Computed values

PET-MAD run on KOH·2H₂O (P4mm, No. 99), temperature: 400 finished: mean linear thermal expansion from 300 K to 400 K in dynamics under a universal potential = 104.6 10⁻⁶/K, largest less least expansion among the cell's axes, from 300 K to 400 K, in dynamics under a universal potential = 215.9 10⁻⁶/K